Compound, Space group, Theory, Lattice constant a [Å], c lattice constant [Å], Volumetric mass density [g/cc], Average nearest-neighbor distance [Å]
SnGe2Te3, P-3m1, DFT (PBE), 4.329, 10.64, 6.219, 3.040